Computed values

| Compound | Space group | System | Method | Result |
|---|---|---|---|---|
| AgLa$_{2}$Sc | #99 | (110) facet, d$_{slab}$ = 5.0 Å | WC | WF 2.18 eV |
| RhInBi | F-43m | - | r2SCAN+SOC | atomic volume 22.8 Å³ per atom |